monoclinic Sc2Te3 [C2/m] | r2SCAN+rVV10 | root-mean-square displacement of Sc along one axis at 298 K 0.105 Å | root-mean-square displacement of Te along one axis at 298 K 0.099 Å
orthorhombic Gd2SnS5 [Pbam] | r2SCAN | root-mean-square displacement of Gd along one axis at 298 K 0.084 Å | root-mean-square displacement of Sn along one axis at 298 K 0.081 Å | root-mean-square displacement of S along one axis at 298 K 0.084 Å
monoclinic ZnC4O4·2H2O [C2/c] | r2SCAN | root-mean-square displacement of Zn along one axis at 298 K 0.123 Å | root-mean-square displacement of H along one axis at 298 K 0.192 Å | root-mean-square displacement of C along one axis at 298 K 0.129 Å | root-mean-square displacement of O along one axis at 298 K 0.148 Å
orthorhombic NH4Al(CO3)(OH)2 [Pnma] | r2SCAN+rVV10 | root-mean-square displacement of N along one axis at 298 K 0.123 Å | root-mean-square displacement of H along one axis at 298 K 0.171 Å | root-mean-square displacement of Al along one axis at 298 K 0.094 Å | root-mean-square displacement of C along one axis at 298 K 0.100 Å | root-mean-square displacement of O along one axis at 298 K 0.111 Å